First-principles data

crystal & system & functional & bond order between platinum and chlorine from Wiberg analysis & Pt–OH Wiberg bond index \\
\hline
PtCl2(OH)2²⁻ (aq) & square-planar geometry, singlet state & ωB97M-V/SMD//B3LYP-D4 with no outer waters & 0.43 & 0.45 \\